Simulation summary

Q: What does PBE0-D3(BJ)/SMD//B3LYP-D4 give for Si-O bond breaking by H2O, with assistance from HF, in the water-solvated Si(OSiH3)F2-OSiH3 cluster model of SiO2 (3 extra explicit H2O, [etchant] = 1 M, associative pathway) (remark: this method missed its lab check; in ωB97M-V/SMD it lies below a neighboring minimum, so is no barrier from that side)?
A: The ΔG(TS3, H transfer) vs. separated reactants at 25 °C is 59.0 kJ/mol.

Q: What does r2SCAN ΔSCF give for an O atom (of a hydroxyl; neighbours Ga at 1.83 Å (which has 4 O), Zn at 2.03 Å (4 O); H at 0.997 Å; 1.0 Å from the defect) at interstitial H (charge -1; as a hydroxyl; nearest metals Zn at 2.3 Å, Ga at 2.3 Å, Ga at 2.5 Å, Ga at 3.2 Å and Zn at 3.3 Å) in amorphous Ga-Zn oxide (Ga:Zn = 1:1) (remark: a learned potential made the glass; it may ionize in a larger cell; metals trap two of the electrons, and in HSE06 such forms are almost never as stable as charge +1; includes a lasting rearrangement of the glass; without the cell's charged background, about 0.2 eV higher per unit of positive charge)?
A: The ΔEB(O 1s) with respect to the pristine-film O average is 0.63 eV.

Task: estimate the PBE0-D3(BJ)/SMD//B3LYP-D4 result for water-induced Ta–N bond breaking at an oxidized tantalum nitride surface under aqueous conditions (cluster model: TaO(OH)2-NHTaO(OH)2) (+3 explicit H2O, pure H2O, hydrolysis) (remark: this method missed its lab check; includes the metal's uptake of water; the metal may hold too few waters; forms with a further bridge, which can be much lower, were left out).
Answer: free energy of the pre-reaction complex with respect to the isolated reactants at 25 °C -93.0 kJ/mol, activation free energy ΔG‡ for breaking the Ta-N bond at 25 °C (referenced to infinitely separated reactants) -52.1 kJ/mol and Gibbs free energy of the product complex relative to the separated reactants at 25 °C -117.5 kJ/mol

Q: What does r2SCAN with half a core hole give for an O atom (neighbours Ga at 1.88 Å (which has 4 O), Ga at 1.93 Å (5 O), Ga at 1.98 Å (5 O)) in amorphous InGaO_x (In/Ga = 1/1) (pristine, quenched model 2, 1 eV broadening, energies calibrated against the measured ZnO peak) (remark: such values missed their lab check; a learned potential made the glass)?
A: The photon energy at which the O K-edge absorption cross section first reaches 0.25 Mb is 532.76 eV, the center of gravity of the O K-edge absorption from 528 to 548 eV is 539.15 eV and the position of the only O K-edge absorption peak is 538.0 eV.